DFT results

With ωB97M-V//r2SCAN+rVV10, we obtain for the reaction O-H* + Si2Cl6 → O-Si(SiCl3)Cl2* + HCl (first ligand exchange; SiCl3 = trichlorosilyl) on α-Al2O3(0001), hydroxylated, 15.3 bridging OH groups/nm² (1.37 nm² surface cell) (remark: not checked against measurements) a reaction energy (from the separated reactants to the separated products, at the best site found) of -1.09 eV.
Calculations on the reaction Cl* + H* → HCl(g) (recombinative desorption) at neighbouring atoms of two dimers in one row (Si-Cl and Si-H) on otherwise clean Ge(001)-(2×1) with all first-layer atoms being Si (2.56 nm² surface cell) with r2SCAN+rVV10 (remark: not checked against measurements; a state with two lone dangling bonds may have a lower, spin-polarized form) yield a reaction energy (to the separated products) of 2.83 eV, a reaction energy (to the adsorbed products, before desorption) of 2.48 eV and a desorption energy of the gaseous product of 0.35 eV.